When an Agᵢ center in beta-Si₃N₄ is calculated with hybrid DFT (HSE06), the nearest-neighbour Ag–N distance, charge state 0 is 2.53 Å, the nearest-neighbour Ag–Si distance, charge state -1 is 2.61 Å and the nearest-neighbour Ag–N distance, charge state -3 is 2.55 Å.

We ran hybrid DFT (HSE06) on Ag-for-B substitution in a suspended h-BN monolayer (remark: such sites, shapes and spins missed their lab check) and found that its nearest-neighbour Ag–N distance in charge state -1 is 2.08 Å, its Bader charge of Ag for the defect in charge state -1 is 0.68 e, its overall spin moment when the charge is -2 is 0.0 μ_B, its nearest-neighbour Ag–N distance in charge state -2 is 2.21 Å and its Bader charge of Ag for the defect in charge state -2 is 0.49 e.